DFT results

BEEF-vdW predicts that Ga5NiSc6(010) surface in Cmmm (20.8 Å film) (remark: doubtful: it includes the strain energy of another functional's geometry) has a specific surface energy of 1.2 J/m^2.
r2SCAN gives a neutral arsenic-on-indium antisite defect (site 2 of 3) in Al3In3PAs5 in P1 (36-atom cell) an average outward displacement of the defect's nearest neighbors of -0.008 Å and a max. displacement of host atoms of 0.147 Å.